Computed values

amorphous Si3N4 with 4.3 NH2 and 4.3 NH per nm², reaction [C11H19O2]* + MoCl5 → Cl* + [C11H19O2]MoCl4 at a full inhibitor layer of 2,2,6,6-tetramethyl-3,5-heptanedione (enol) (bound by Hthd + NH2* → C11H19O2* + NH3; 1.7 per nm²), less one molecule per cell,, 1.16 nm² cell, gas at 10 Pa / transition-state theory on optB88-vdW//r2SCAN+rVV10 (remark: not checked against measurements; a higher saddle may lie on the way; from a constrained structure, not a true saddle; its edge-sharing tetrahedra may be unusually reactive; one patch of a glass that a learned potential made; the adsorbed precursor is ionized, so this holds only at about one per cell; the reference layer relaxed to a lower form; the slab has a lower form; with estimated vibrations) / log10 of the surface reaction rate constant relative to the adsorbed state, k in s⁻¹, T = 400 °C: -15.8
amorphous SiO2 with 4.1 OH per nm², reaction O-[C3H9Si]* + Mo(NMe2)4 → O-Mo(NMe2)3* + [C3H9Si]NMe2 (Mo(NMe2)4 = tetrakis(dimethylamido)molybdenum) at a full inhibitor layer of (dimethylamino)trimethylsilane (bound by SiMe3(NMe2) + H* → SiC3H9* + C2H7N; 2.8 per nm²), less one molecule per cell,, 1.45 nm² cell, gas at 10 Pa / transition-state theory on HSE06-D3(BJ)//r2SCAN+rVV10 (remark: not checked against measurements; from a constrained structure, not a true saddle; one patch of a glass that a learned potential made; the slab has a lower form; with estimated vibrations) / log10 of the surface reaction rate constant relative to the adsorbed state, k in s⁻¹, T = 250 °C: -15.6
pristine Ru(0001), reaction [C4H7O]* + Hf(OtBu)4 → OtBu* + [C4H7O]Hf(OtBu)3* (Hf(OtBu)4 = tetrakis(tert-butoxo)hafnium) at a full inhibitor layer of butanal (bound by butanal → C4H7O* + ½ H2; 3.8 per nm²), 1.57 nm² slab cell, gas phase at 10 Pa / transition-state theory on rev-vdW-DF2//r2SCAN+rVV10 (remark: not checked against measurements; from a constrained structure, not a true saddle; with estimated vibrations) / log10 of the surface reaction rate constant relative to the adsorbed state, k in s⁻¹, T = 250 °C: -25.0
pristine W(110), reaction SiMe2(nOct)(NMe2) → SiC11H26N* + CH3* (SiMe2(nOct)(NMe2) = (dimethylamino)dimethyl(octyl)silane), 1.48 nm² slab cell, gas phase at 10 Pa / transition-state theory on optB88-vdW//r2SCAN+rVV10 (remark: r2SCAN+rVV10 missed its lab check on sticking probabilities; crowded by its periodic images; with estimated vibrations) / log10 of the surface reaction rate constant relative to the adsorbed state, k in s⁻¹, T = 250 °C: 4.1
a-Al2O3 with an OH site density of 7.2 sites/nm², reaction O-H* + Ru(tmm)(CO)3 → O-Ru(CO)3(tmm·H)* (Ru(tmm)(CO)3 = tricarbonyl(trimethylenemethane)ruthenium) at a full inhibitor layer of ethanol (bound by EtOH + OH* → C2H5O* + H2O; 5.4 per nm²), less one molecule per cell,, 1.11 nm² slab cell, gas phase at 10 Pa / transition-state theory on optB88-vdW//r2SCAN+rVV10 (remark: not checked against measurements; one patch of a glass that a learned potential made; the slab has a lower form; with estimated vibrations) / log10 of the surface reaction rate constant relative to the adsorbed state, k in s⁻¹, T = 250 °C: -13.8
a-HfO2 with an OH site density of 6.7 sites/nm², reaction O-H* + HfCl4 → O-HfCl3* + HCl at a full inhibitor layer of pyrrole (bound by pyrrole + OH* → C4H4N* + H2O; 3.3 per nm²), 1.19 nm² slab cell, gas phase at 10 Pa / transition-state theory on rev-vdW-DF2//r2SCAN+rVV10 (remark: not checked against measurements; from a constrained structure, not a true saddle; one patch of a glass that a learned potential made; the true top may be higher; with estimated vibrations) / log10 of the surface reaction rate constant relative to the adsorbed state, k in s⁻¹, T = 250 °C: 2.0